Formula	Symmetry	Case	Theory	Remark	Result
Al₃ZnMg₃	P6₃/m	-	AM05	doubtful	near-Fermi-level density of states (DOS, window half-width ≈ 0.4 eV) 0.365 states/eV per atom
SnMgSb	P1	neutral tin vacancy defect (VSn) (site 2 of 2), 24-atom cell, from the pure elements	GGA-PBEsol	-	formation enthalpy 1.50 eV
Sn₂Tl₂S₃	C2/c	-	RS-DDH	-	calculated width of the largest electronic gap close to E_F 1.255 eV; calculated highest occupied to lowest unoccupied eigenvalue gap 1.255 eV
V₂CS	P6₃/mmc	chromium substitutional on vanadium (Cr_V), 1 in 16	mBEEF	doubtful	near-Fermi-level density of states (DOS, window half-width ≈ 0.4 eV) 0.607 states/eV per atom; spin polarization near E_F 3.98 %; M_tot per cell 2.864 Bohr magnetons; largest atomic spin magnetic moment 2.314 Bohr magnetons
Ni₂YbSi₂	I4/mmm	neutral silicon vacancy defect (VSi), 25-atom cell, from the pure elements	BEEF-vdW	doubtful: it includes the strain energy of another functional's geometry	formation enthalpy 2.32 eV
ordered Ga₁.₂₅Al₀.₇₅NP	Pm	neutral nitrogen vacancy defect (VN) (site 2 of 4), 32-atom cell, from the pure elements	r2SCAN+rVV10	-	formation enthalpy 2.81 eV
Zr₃Sr₂O₈	C2/m	hydrogen substitutional on oxygen (HO) (site 1 of 3), 1 in 16	GGA-PBEsol	-	M_tot per cell 0.959 Bohr magnetons; largest atomic spin magnetic moment 0.138 Bohr magnetons
w-BN	P6₃mc	arsenic substitutional on boron (AsB), 1 in 36	r²SCAN	-	substitutional energy 12.61 eV
(100) AlPt₂ surface	Pnma	8.1 Å film	GGA-PBEsol	-	vacuum work function 4.78 eV
MnTiO₄	P2/c	neutral manganese vacancy defect (VMn), 24-atom cell	PBEsol+SOC	not the ground state	M_tot per cell 4.997 Bohr magnetons; largest atomic spin magnetic moment 2.438 Bohr magnetons; max. abs. orbital moment on a single atom 0.026 Bohr magnetons
ordered Zr₁.₅Ti₀.₅TaGe₂	Amm2	-	MS2	doubtful: it includes the strain energy of another functional's geometry	excess enthalpy over a mechanical mixture of P4/mbm Ti₂TaGe₂ and P4/mbm Zr₂TaGe₂ 15.31 meV per atom
(110) AgPd₂Hf surface	P4/mmm	4.8 Å film	r2SCAN+SOC	-	surface energy per unit area 1.41 J m-2